DFT-r2SCAN gives V4Fe3Ru2 in P-3m1 a V–V nearest-neighbor distance of 2.51 angstrom, a shortest V–Fe distance of 2.53 angstrom and a shortest V–Ru distance of 2.54 angstrom. DFT-r2SCAN predicts that BaCr6S8 in R-3 has a shortest Cr–S distance of 2.32 angstrom and a shortest Ba–S distance of 3.04 angstrom.